{"compound": "Ge2Si13As", "space_group": "P1", "system": "short dopant–dopant distance", "method": "vdW-DF2", "remark": "doubtful: it includes the strain energy of another functional's geometry", "energy of the pair relative to the two isolated defects [eV]": -0.268}